Simulation summary

Formula; Symmetry; System; Theory; Remark; Result
ordered Hf0.5Zr0.5O2; #2; interstitial manganese atom, alloy with an ordered atomic arrangement; r²SCAN with HSE06 band edges; a lower state may be missing; "zero phonon line (electron capture at charge +3) 3.16 eV; relaxation energy (electron capture at charge +3) 1.10 eV; emission width at 300 K (electron capture at charge +3) 0.66 eV"
ordered Ga0.25Al0.75P; #215; palladium dopant on a gallium site, alloy with an ordered atomic arrangement; HSE06 hybrid DFT; -; "zero phonon line (electron capture at charge 0) 1.28 eV; relaxation energy (electron capture at charge 0) 0.19 eV; mean phonon energy (electron capture at charge 0) 37 meV; lower bound on the Huang Rhys factor (electron capture at charge 0) 5.3; classical barrier to nonradiative capture (electron capture at charge 0) 1.50 eV; emission peak if radiative (electron capture at charge 0) 1.08 eV"
ZrSiO4; I41/amd; Ca on Zr's site; DD-RSH-CAM; a charge may not be stable; "zero phonon line (electron capture at charge -1) 6.02 eV; relaxation energy (electron capture at charge -1) 1.50 eV; mean phonon energy (electron capture at charge -1) 81 meV; lower bound on the Huang Rhys factor (electron capture at charge -1) 18.4; classical barrier to nonradiative capture (electron capture at charge -1) 3.43 eV; emission peak if radiative (electron capture at charge -1) 4.53 eV"
ordered Mg0.5Zn0.5O; #26; gold dopant on a magnesium site, alloy with an ordered atomic arrangement; HSE06 hybrid DFT; -; "zero phonon line (hole capture at charge -1) 2.07 eV; relaxation energy (hole capture at charge -1) 0.84 eV; mean phonon energy (hole capture at charge -1) 45 meV; lower bound on the Huang Rhys factor (hole capture at charge -1) 18.5; classical barrier to nonradiative capture (hole capture at charge -1) 0.45 eV; emission peak if radiative (hole capture at charge -1) 1.23 eV"